First-principles data

Crystal	Space group	Method	Remark	Energy of formation [eV per atom]
orthorhombic Na2GeO2	P212121	r2SCAN meta-GGA	doubtful: it includes the strain energy of another functional's geometry	-1.6
monoclinic ordered Ba0.5Sr0.5Pd2P2	C2/m	r2SCAN meta-GGA	doubtful: it includes the strain energy of another functional's geometry	-0.9
rhombohedral ordered Rb2S0.5Te0.5	R-3m	DFT (PBE)	-	-1.0
trigonal LiInSe2	P3m1	DFT (PBEsol)	-	-0.8